2H-AlGaN₂ with a thickness of 10 µm and a doping density of 2.3 × 10¹⁶ cm⁻³ / Golden-rule ionisation rates on PBE orbitals with energies corrected to HSE06 / hole-initiated impact ionisation threshold (Eth,h) 5.57 eV
20 um 3C-BN with 2E15/cm3 doping / Golden-rule ionisation rates on PBE orbitals with energies corrected to HSE06 / hole-initiated impact ionisation threshold (Eth,h) 7.93 eV